Calculated properties

rev-vdW-DF2 run on elementary step HN(CH3)2* + * → CH3NHCH2* + H* on Co(0001) (remark: not checked against measurements) finished: reaction energy (each species adsorbed separately) = -0.05 eV
r2SCAN+rVV10 run on amorphous Si3N4 with 4.3 NH2 and 4.3 NH per nm², reaction N-H* + MoOF4 → N-MoF4(OH)*, 1.16 nm² cell (remark: not checked against measurements; its edge-sharing tetrahedra may be unusually reactive; one patch of a glass that a learned potential made; the slab has a lower form) finished: reaction energy (from the separated reactants to the adsorbed products) = -0.33 eV
r2SCAN+rVV10//rev-vdW-DF2 run on the reaction Rh(EtCp)(chd)* + O* → Rh(cyclo[CH2CHCHCHCHCH])(EtCp)* + OH* on Rh(211), chd: 1,3-cyclohexadiene (remark: this method puts whole depositions too far uphill; a bond is so stretched that an adsorbate may be little more than its pieces; the slab's lower magnetic state isn't used) finished: reaction energy (each species adsorbed separately) = -1.99 eV
optB88-vdW//rev-vdW-DF2 run on bond cleavage in C2H5* yielding C2H4* + H* on ε-TaN(10-11) terminated by N atoms (remark: not checked against measurements) finished: reaction energy (each species adsorbed separately) = -0.80 eV
rev-vdW-DF2 run on Al(N(CH3)2)2Cl* → Al(N(CH3)2)Cl* + N(CH3)2* on the Al/Ir-terminated IrAl(110) surface (remark: this method puts whole depositions too far uphill) finished: reaction energy (each species adsorbed separately) = 0.08 eV
r2SCAN+rVV10//rev-vdW-DF2 run on reaction Si(CH3)(N(C(CH3)(NCH3))(CH3))* → SiN(C(CH3)(NCH3))(CH3)* + CH3* on Ir(111) (remark: not checked against measurements) finished: reaction energy (each species adsorbed separately) = 0.72 eV
r2SCAN+rVV10 run on H-terminated Si(111) (one H per surface Si atom), etch step (*Si)SiH2(OH) + H(g) → *Si• + SiH3(OH)(g) (H• breaking the last Si-Si back bond), 1.15 nm² slab model (remark: not checked against measurements) finished: reaction energy (from the separated reactants to the separated products) = -0.95 eV
rev-vdW-DF2 run on elementary step CH2NHC* + * → CHNHC* + H* on Ni(111) (remark: not checked against measurements) finished: reaction energy (each species adsorbed separately) = 0.11 eV
r2SCAN+rVV10//rev-vdW-DF2 run on the reaction CH2CH* → CH2* + CH* on Mo(111) (remark: not checked against measurements) finished: reaction energy (each species adsorbed separately) = -0.23 eV
r2SCAN+rVV10//rev-vdW-DF2 run on elementary step CH3CHC* + * → CH2CHC* + H* on Ru(10-11) (remark: not checked against measurements) finished: reaction energy (each species adsorbed separately) = -0.60 eV
RPBE//rev-vdW-DF2 run on formation of AlH* and N(CH3)2* from AlH(N(CH3)2)* on the RuAl(100) surface terminated by Al atoms (remark: this method puts whole depositions too far uphill) finished: reaction energy (each species adsorbed separately) = 0.56 eV
HSE06-D3(BJ)//r2SCAN+rVV10 run on amorphous SiO2 with 4.1 OH per nm², reaction O-H* + Ru(tmm)(CO)3 → O-Ru(CO)3(tmm·H)* (Ru(tmm)(CO)3 = tricarbonyl(trimethylenemethane)ruthenium) at a full inhibitor layer of butanoic acid (bound by nPrCOOH + OH* → C4H7O2* + H2O; 3.4 per nm²), less one molecule per cell,, 1.45 nm² cell (remark: not checked against measurements; one patch of a glass that a learned potential made; the slab has a lower form) finished: reaction energy (from the separated reactants to the adsorbed products) = -0.66 eV